Simulation summary

At the r2SCAN+U level, LiAl₂Mo₃O₈ in R-3m, No. 166 shows a D_calc of 5.26 g/cm^3. According to r²SCAN, YCu₃O₃ in P2/c, No. 13 has a D_calc of 5.75 g/cm^3, an energy relative to competing phases of 56 meV per atom and a cohesive energy (E_coh) of 5.13 eV atom⁻¹. According to r2SCAN+U, CuBeO₂ in Pna2₁, No. 33 has a D_calc of 4.95 g/cm^3 and an energy relative to competing phases of 154 meV per atom. According to r2SCAN+rVV10, TaTe2 in C2/m (no spin) has a D_calc of 9.08 g/cm^3, a cohesive energy (E_coh) of 4.86 eV atom⁻¹ and a D(E_F) of 0.45 per eV per atom. Experiment gives TaTe2 (monoclinic, C2/m) a density of 9.4 g/cm³ (298 K). According to r²SCAN, La₂MoO₆ in C2/c, No. 15 (no spin) has a D_calc of 6.40 g/cm^3 and a cohesive energy (E_coh) of 6.36 eV atom⁻¹. At the r2SCAN+rVV10 level, Y₂VTe₅ in Pbam, No. 55 shows a D_calc of 6.47 g/cm^3, an energy relative to competing phases of 128 meV per atom, a cohesive energy (E_coh) of 4.40 eV atom⁻¹ and a D(E_F) of 0.37 per eV per atom. According to r²SCAN, MnAl₂Sn in P4₂/mnm, No. 136 has a D_calc of 5.19 g/cm^3, an energy relative to competing phases of 257 meV per atom, a cohesive energy (E_coh) of 3.36 eV atom⁻¹ and a D(E_F) of 0.23 per eV per atom. At the r2SCAN+U level, MnVO₃ in Pnma, No. 62 shows a D_calc of 4.20 g/cm^3 and an energy relative to competing phases of 14 meV per atom. According to r²SCAN, Sc₄CS₃ in C2/c, No. 15 has a D_calc of 3.61 g/cm^3, an energy relative to competing phases of -5 meV per atom and a D(E_F) of 0.37 per eV per atom. According to r²SCAN, Fe9C2 in P321 has a D_calc of 7.35 g/cm^3, an energy relative to competing phases of 169 meV per atom, a cohesive energy (E_coh) of 5.03 eV atom⁻¹ and a D(E_F) of 0.75 per eV per atom. At the r2SCAN+rVV10 level, InNbF8 in Cmmm shows a D_calc of 4.61 g/cm^3, an energy relative to competing phases of 88 meV per atom and a cohesive energy (E_coh) of 4.72 eV atom⁻¹. At the r2SCAN+rVV10 level, SnIrO4 in P21/c shows a D_calc of 9.22 g/cm^3, an energy relative to competing phases of 34 meV per atom, a cohesive energy (E_coh) of 5.18 eV atom⁻¹ and a D(E_F) of 0.17 per eV per atom. According to r²SCAN, V₇Cr₃B₁₆ in Pmm2, No. 25 has a D_calc of 5.48 g/cm^3, an energy relative to competing phases of 2 meV per atom, a cohesive energy (E_coh) of 6.16 eV atom⁻¹ and a D(E_F) of 0.39 per eV per atom. According to r²SCAN, TiCu3Au2 in Pmm2 has a D_calc of 11.97 g/cm^3, an energy relative to competing phases of 104 meV per atom, a cohesive energy (E_coh) of 4.01 eV atom⁻¹ and a D(E_F) of 0.47 per eV per atom. At the r²SCAN level, SrCaTiGeO₆ in Pc, No. 7 shows a D_calc of 5.13 g/cm^3, an energy relative to competing phases of 30 meV per atom and a cohesive energy (E_coh) of 5.89 eV atom⁻¹. According to r²SCAN, CaMo₄Au₂ in P4mm, No. 99 has a D_calc of 10.96 g/cm^3, an energy relative to competing phases of 225 meV per atom, a cohesive energy (E_coh) of 4.59 eV atom⁻¹ and a D(E_F) of 0.67 per eV per atom. At the r²SCAN level, Fe9Ni2Pt5 in P4/mmm shows a D_calc of 12.64 g/cm^3, an energy relative to competing phases of 19 meV per atom, a cohesive energy (E_coh) of 5.22 eV atom⁻¹ and a D(E_F) of 0.59 per eV per atom. According to r²SCAN, CrNb₁₅O₁₃ in P4/mmm, No. 123 has a D_calc of 7.37 g/cm^3, an energy relative to competing phases of 36 meV per atom, a cohesive energy (E_coh) of 6.67 eV atom⁻¹ and a D(E_F) of 0.38 per eV per atom. According to r²SCAN, Ca₃Ti₂VN₆ in P2₁/m, No. 11 has a D_calc of 3.72 g/cm^3, an energy relative to competing phases of 48 meV per atom, a cohesive energy (E_coh) of 5.61 eV atom⁻¹ and a D(E_F) of 0.10 per eV per atom. At the r²SCAN level, Be2InSi2N5 in P63mc shows a D_calc of 4.48 g/cm^3, an energy relative to competing phases of 363 meV per atom and a cohesive energy (E_coh) of 5.10 eV atom⁻¹. According to r²SCAN, RuTaO₄ in I4₁md, No. 109 has a D_calc of 8.54 g/cm^3, an energy relative to competing phases of 33 meV per atom and a cohesive energy (E_coh) of 6.49 eV atom⁻¹. At the r²SCAN level, Na₂CdZnBr₄ in I-42m, No. 121 shows a D_calc of 3.32 g/cm^3, an energy relative to competing phases of 193 meV per atom and a cohesive energy (E_coh) of 2.36 eV atom⁻¹. According to r²SCAN, GaTi₃N₄ in P3m1, No. 156 (no spin) has a D_calc of 5.57 g/cm^3, a cohesive energy (E_coh) of 5.98 eV atom⁻¹ and a D(E_F) of 0.352 per eV per atom. At the r2SCAN+rVV10 level, HgBH₃Te in I-4, No. 82 shows a D_calc of 5.50 g/cm^3, an energy relative to competing phases of 88 meV per atom and a cohesive energy (E_coh) of 2.75 eV atom⁻¹. According to r²SCAN, Au₂Ga₂SiO₄ in P-4, No. 81 has a D_calc of 8.03 g/cm^3, an energy relative to competing phases of 398 meV per atom and a cohesive energy (E_coh) of 4.59 eV atom⁻¹. According to r2SCAN+rVV10, Hf₂SnW₂Se₁₀ in P312, No. 149 (no spin) has a D_calc of 7.35 g/cm^3, a cohesive energy (E_coh) of 4.95 eV atom⁻¹ and a D(E_F) of 0.128 per eV per atom. At the r2SCAN+rVV10 level, MoSiO₅ in P2₁, No. 4 shows a D_calc of 3.73 g/cm^3, an energy relative to competing phases of 28 meV per atom and a cohesive energy (E_coh) of 6.06 eV atom⁻¹. At the r²SCAN level, Cr₃Ni₃Pd in P6₃/mmc, No. 194 shows a D_calc of 8.30 g/cm^3, an energy relative to competing phases of 98 meV per atom, a cohesive energy (E_coh) of 4.02 eV atom⁻¹ and a D(E_F) of 1.18 per eV per atom. According to r²SCAN, V₅Os₃B₁₂ in P-6m2, No. 187 has a D_calc of 9.04 g/cm^3, an energy relative to competing phases of 52 meV per atom, a cohesive energy (E_coh) of 6.69 eV atom⁻¹ and a D(E_F) of 0.30 per eV per atom. According to r2SCAN+rVV10, In₂Ge₂S₃ in R-3m, No. 166 has a D_calc of 4.68 g/cm^3, an energy relative to competing phases of 42 meV per atom, a cohesive energy (E_coh) of 3.74 eV atom⁻¹ and a D(E_F) of 0.03 per eV per atom. According to r²SCAN, YAlB₄ in Pbam, No. 55 has a D_calc of 4.32 g/cm^3, an energy relative to competing phases of 13 meV per atom, a cohesive energy (E_coh) of 5.95 eV atom⁻¹ and a D(E_F) of 0.12 per eV per atom. According to r2SCAN+U, CaMn₂GeN₄ in I-42m, No. 121 has a D_calc of 4.93 g/cm^3 and an energy relative to competing phases of 67 meV per atom.